Computed values

a parallel bilayer of GaSe-type AlSe on SnS2 in AbC CaaC stacking, sites lettered from the bottom, anions in capitals, strained to a common lattice / HSE06-D3(BJ) on r2SCAN+rVV10 geometries (remark: not checked against measurements; sensitive to the layer spacing, which this method didn't relax) / energy relative to AbC AbbA stacking: 103.99 meV per unit cell